According to r²SCAN, LaIr₆GeAs₃ in P6̄m2, #187 has a formation energy of -0.44 eV per atom.
At the r2SCAN+rVV10 level, MgNiP₂S₆ in P2₁, #4 shows a formation energy of -0.66 eV per atom.
According to r2SCAN+rVV10, HgAl₂SiAs₄ in I4̄2m, #121 has a formation energy of -0.32 eV per atom.
According to r2SCAN+U, Cu₃ScO₆ in Ia3̄, #206 has a formation energy of -1.23 eV per atom.